- Bi2FeO6Sn (space group No. 14): r2SCAN+rVV10 me* 1.13 m0
- Fe4Mn3 (1 1 0) surface (space group No. 12), 7.6 Å film: LDA (remark: doubtful: it includes the strain energy of another functional's geometry) specific surface energy 3.46 J/m2
- O3SnSr (space group No. 167): HSE06 lattice parameter a 5.738 Å, unit-cell parameter c 13.89 Å, mass density 6.397 g cm⁻³, ⟨dNN⟩ 2.144 Å, shortest nearest-neighbor distance 2.051 Å; vs measured: O3SnSr (orthorhombic, Pnma): density 6.56 g/cm³ (powder, X-ray density)
- Hf6PtGe2 (space group P31m), Ag substituting for Pt, 1 in 6: LDA electronic DOS in a window of about ±0.4 eV centered on the Fermi energy 0.883 states/eV per atom
- BaCuIrNi (space group No. 160): optB86b-vdW (remark: doubtful: it includes the strain energy of another functional's geometry) ΔEf -0.10 eV/atom
- Pb2SSe5Sn4 (space group No. 1), substitutional I impurity at the Se site (I_Se) (site 3 of 5), 1 in 10: r²SCAN theoretical largest spacing between adjacent energy levels near the Fermi level 0.508 eV, theoretical ε(lowest unoccupied) − ε(highest occupied) 0.000 eV
- Cu8Pt2Rh (1 0 0) surface (space group No. 12), 12.7 Å film: BEEF-vdW electronic DOS in a window of about ±0.2 eV centered on the Fermi energy 0.465 states/eV per atom
- AlCoCu5 (space group No. 107): r²SCAN net spin moment 0.26 μ_B/atom
- TiSnS4 (space group P21/c), (001) surface, 9.1 Å film: HISS theoretical smallest direct gap 1.343 eV
- CdLi4P2 (space group No. 166): HSE03 theoretical largest spacing between adjacent energy levels near the Fermi level 1.064 eV, theoretical ε(lowest unoccupied) − ε(highest occupied) 1.064 eV
- Bi2NiO6 (0 0 1) surface (space group No. 136), 4.9 Å film: LDA electronic DOS in a window of about ±0.2 eV centered on the Fermi energy 0.946 states/eV per atom, spin polarization near the Fermi level -82.36 %, maximum atom-resolved spin moment 0.413 μB
- Ir2Co2PtAl5 (space group C2/m), neutral Pt-on-Ir antisite, 30-atom cell: BLYP electronic DOS in a window of about ±0.4 eV centered on the Fermi energy 0.387 states/eV per atom
- rock-salt CrN (0 0 1) surface (space group No. 225), 6.1 Å film: TM (remark: not the ground state) electronic DOS in a window of about ±0.2 eV centered on the Fermi energy 0.958 states/eV per atom, spin polarization near the Fermi level 74.84 %, maximum atom-resolved spin moment 2.682 μB
- cobaltite (AsCoS), (0 1 0)-oriented surface, 11.0 Å film: r²SCAN theoretical electronic band gap 0.30 eV; vs measured: bulk AsCoS (cobaltite, Pca21): band gap 0.5 eV
- Cs2H6MnNa (space group No. 164), neutral Cs vacancy (V_Cs), 30-atom cell, from the pure elements: PBEsol E_form 1.23 eV
- Y2ScRh3 (space group P4/mmm), (110) surface, 9.3 Å film: MS1 (remark: doubtful: it includes the strain energy of another functional's geometry) specific surface energy 1.45 J/m2
- AgAlSTe (space group No. 24): DD-r2SCANH theoretical largest spacing between adjacent energy levels near the Fermi level 2.210 eV, theoretical ε(lowest unoccupied) − ε(highest occupied) 2.210 eV
- SnGe2 (space group Cm): HSE03 electronic DOS in a window of about ±0.4 eV centered on the Fermi energy 0.057 states/eV per atom
- GaGeInTe3 (space group No. 42): HISS theoretical electronic band gap 0.00 eV
- Ca4N2Pd (space group No. 63), substitutional Sr impurity at the Ca site (Sr_Ca) (4-fold site), 1 in 16: TM theoretical largest spacing between adjacent energy levels near the Fermi level 0.487 eV, theoretical ε(lowest unoccupied) − ε(highest occupied) 0.487 eV
- NbV4Fe5 (space group P4/mmm): PBEsol lowest optical phonon frequency at Γ (imaginary shown as negative) 70.02 cm-1
- Al2N3Sc (space group No. 187), neutral Al vacancy (V_Al) (site 3 of 3), 48-atom cell: MS-PBEl (remark: doubtful: the moment doesn't fit the electron count, so bands are partly filled on this k-mesh) total magnetization of the cell 2.376 μB, maximum atom-resolved spin moment 0.411 μB
- SnGe3Si (space group Cm), As substituting for Ge (site 4 of 6), 1 in 18: HSE06 theoretical largest spacing between adjacent energy levels near the Fermi level 0.451 eV, theoretical ε(lowest unoccupied) − ε(highest occupied) 0.000 eV
- Ag4Cu (space group No. 12), neutral N in an interstitial position (N_i), 30-atom cell, Cu-rich: PET-OMat-S (machine-learned potential) E_form 2.18 eV